Computed values

compound  symmetry  functional  effective mass of electrons [m₀]
Li$_{2}$Cd(CO$_{3}$)$_{2}$  R$\bar{3}$, #148  r2SCAN+rVV10  0.64